Task: estimate the DFT (r2SCAN) result for an unsupported 1.45-nm-thick nanosheet with (010) faces, made of TiSi (#62) (8 atomic layers).
Answer: relaxed interlayer distance between layers 1 and 2 from the top 1.767 Å, relaxed interlayer distance between layers 2 and 3 from the top 1.833 Å and relaxed interlayer distance between layers 3 and 4 from the top 1.816 Å